Calculated properties

Within r²SCAN, La2Si2O7 (lanthanum pyrosilicate) in C2/m is found to have a self-trapping energy of the hole polaron of 0.87 eV, a hole polaron level above the VBM of 2.27 eV and an energy level above the VBM of a hole self-trapped on O of 2.27 eV.
Within r²SCAN, InAlBr4 in Pnna is found to have a self-trapping energy of the hole polaron of 0.81 eV and a hole polaron level above the VBM of 2.08 eV.
Within r2SCAN+rVV10, Cs2GeCl4 in P21212 is found to have a self-trapping energy of the hole polaron of 1.05 eV and a hole polaron level above the VBM of 2.50 eV.
Sr2Ca3V3O13 in P-6 was studied in r2SCAN+rVV10, where its self-trapping energy of the hole polaron equals 1.17 eV and its hole polaron level above the VBM equals 2.18 eV.
Zn(OH)F (zinc hydroxide fluoride) in Pnma was studied in r²SCAN, where its self-trapping energy of the hole polaron equals 0.53 eV and its hole polaron level above the VBM equals 1.69 eV.
Ba6In2Al10O23(O2) in C2 was studied in r²SCAN, where its self-trapping energy of the hole polaron equals 1.48 eV and its hole polaron level above the VBM equals 3.42 eV.
Within r²SCAN, SrAs2O6 in P-31m is found to have a self-trapping energy of the hole polaron of 0.90 eV and a hole polaron level above the VBM of 2.24 eV.
Within r²SCAN, K2Ti2O5 (potassium dititanate) in C2/m is found to have a self-trapping energy of the hole polaron of 0.75 eV and a hole polaron level above the VBM of 1.96 eV.
Within r²SCAN, elpasolite Rb2NaInF6 is found to have a self-trapping energy of the hole polaron of 1.68 eV and a hole polaron level above the VBM of 4.66 eV.
CO2 (carbon dioxide) in Cmce was studied in r2SCAN+rVV10, where its self-trapping energy of the hole polaron equals 0.02 eV and its hole polaron level above the VBM equals 0.72 eV.
Rb6SbTe5O11F7 in P-1 was studied in r2SCAN+rVV10, where its self-trapping energy of the hole polaron equals 1.38 eV and its hole polaron level above the VBM equals 3.34 eV.
LaSmO2I2 in Pmma was studied in r2SCAN+rVV10, where its self-trapping energy of the hole polaron equals 0.18 eV and its hole polaron level above the VBM equals 1.11 eV.